Computed values

revTPSS gives VO2 (space group I41/amd) a net magnetic moment of 0.33 μB per atom.